rev-vdW-DF2 gives W$_{3}$MoTe$_{8}$ (#44) an energy of formation of -0.10 eV per atom.
PET-OMat-S (machine-learned potential) predicts that thorium monoarsenide (#221) has an energy of formation of -1.09 eV per atom.
PET-OMAD-S (machine-learned potential) gives ZrTiCu$_{2}$ (#38) an energy of formation of -0.08 eV per atom.
GGA-PBEsol predicts that Ca3Ag3AsP2 (P-62m) (P-62m order with 44% unlike pairs) has an energy of formation of -0.81 eV per atom.
r2SCAN meta-GGA predicts that Te$_{3}$MoO$_{12}$ (#25) has an energy of formation of -1.08 eV per atom.
PET-OMat-S (machine-learned potential) predicts that Ru$_{2}$PtNi (#156) has an energy of formation of 0.03 eV per atom.
GGA-PBE predicts that GaAlP2 (R3m) has an energy of formation of -0.53 eV per atom.
PET-OMat-S (machine-learned potential) gives Cu2Cr2PAs (P4mm) an energy of formation of -0.05 eV per atom.
DFT-LDA predicts that TiCu$_{2}$Al (#123) has an energy of formation of -0.19 eV per atom.
DFT-LDA predicts that CaCdGeSe$_{3}$ (#174) (remark: doubtful: it includes the strain energy of another functional's geometry) has an energy of formation of -0.61 eV per atom.
revPBE gives Cd2SeTe (P-4m2) an energy of formation of -0.55 eV per atom.
GGA-PBEsol gives FeNiSbI (#156) an energy of formation of 0.10 eV per atom.
PBE+D3(BJ) predicts that GaBNAs (P-6m2) has an energy of formation of 0.21 eV per atom.
r2SCAN meta-GGA predicts that TlInN$_{2}$ (#8) (remark: doubtful: it includes the strain energy of another functional's geometry) has an energy of formation of 0.36 eV per atom.
In experiments on PbSe (Fm-3m), the formation enthalpy is -25.1 kcal/mol (298 K, hot-zone calorimetry). GGA-PBE gives lead monoselenide (#194) an energy of formation of -0.47 eV per atom.
vdW-DF2 predicts that Sr2TiZrO6 (I4/m) (remark: doubtful: it includes the strain energy of another functional's geometry) has an energy of formation of -3.58 eV per atom.